DFT results

SevenNet-l3i5 (machine-learned potential) gives cobalt disilicide (CoSi2) [I4/mmm] (pressure: 4 GPa) an enthalpy relative to the P-3m1 phase of -108.5 meV per atom.